Compound	Symmetry	Functional	Result
MgCdZn5S7	R3m, No. 160	r2SCAN+D3(BJ)	cell volume per atom 20.4 Å^3/atom
ordered Mg0.5Hg0.5S	P3m1, No. 156	DFT-r2SCAN	cell volume per atom 24.4 Å^3/atom
YNi3Mn2	P6/mmm, No. 191	DFT-PBEsol	elastic tensor component C13 80.28 GPa; elastic tensor component C33 273.6 GPa; elastic tensor component C44 69.56 GPa; largest on-site spin moment 2.961 μB; Poisson's ratio (Hill) 0.249; aggregate compressional wave velocity V_P 5.484 km/s
MnCo2CuN	P4/mmm	DFT-PBEsol	cell volume per atom 10.1 Å^3/atom